Simulation summary

compound  symmetry  system  method  remark  result
Hf2CrMn3  R-3m  -  r2SCAN  doubtful  lattice constant a 5.190 Å; lattice constant c 11.98 Å
Y3PdAg2  P-3m1  Li dopant on a Pd site, substituted fraction x = 1/6  r2SCAN  -  lattice constant a 5.078 Å; lattice constant c 6.227 Å; mean distance from the doped site to its 8 nearest neighbours 3.187 Å; change in volume per atom 0.903 %
ZnAl2SnO6  R3  Ge substituting for Sn, 1 in 4  HSE06  -  lattice constant a 4.983 Å; lattice constant c 13.35 Å; mean distance from the doped site to its 6 nearest neighbours 1.920 Å; change in volume per atom -1.508 %
AgIn2PSe2  I-4m2  Bi dopant on a Se site, substituted fraction x = 1/10  HSE06  -  lattice constant a 4.213 Å; lattice constant c 18.79 Å; mean distance from the doped site to its 4 nearest neighbours 2.874 Å; change in volume per atom 1.469 %
Be4CdZn3Te8  P3m1  Bi dopant on a Zn site (site 2 of 3), with 16.7% bismuth  r2SCAN  -  lattice constant a 4.166 Å; lattice constant c 28.70 Å; mean distance from the doped site to its 4 nearest neighbours 3.145 Å; change in volume per atom 2.414 %
Cd2ZnSSe2  Cmc21  -  HSE06  -  lattice constant a 12.60 Å; lattice constant b 7.225 Å; lattice constant c 6.765 Å; density 5.180 g/cm³; mean distance to the nearest neighbour 2.462 Å; shortest distance between two atoms 2.356 Å
Ag2CuGa2  I4mm  -  r2SCAN  -  lattice constant a 3.373 Å; lattice constant c 13.86 Å; density 8.825 g/cm³; mean distance to the nearest neighbour 2.615 Å; mean distance from Ag to its 10 nearest neighbours 2.802 Å
Sc2PdCu  P4/mmm  -  r2SCAN  -  lattice constant a 3.264 Å; lattice constant c 6.542 Å
SnGe5SeTe5  P1  -  PBEsol  -  lattice constant a 4.169 Å; lattice constant b 7.237 Å; lattice constant c 11.30 Å
Ba3Pd7Ag2  C2/m  In dopant on an Ag site, substituted fraction x = 1/6  r2SCAN  -  lattice constant a 9.870 Å; lattice constant b 5.700 Å; lattice constant c 9.582 Å; mean distance from the doped site to its 6 nearest neighbours 2.743 Å; change in volume per atom 0.796 %
Ca2IrPdZn  Imm2  -  r2SCAN  -  lattice constant a 4.167 Å; lattice constant b 8.677 Å; lattice constant c 5.718 Å; density 7.136 g/cm³; mean distance to the nearest neighbour 2.731 Å; shortest distance between two atoms 2.514 Å
ZrMnZn4  F-43m  -  r2SCAN  -  lattice constant a 7.129 Å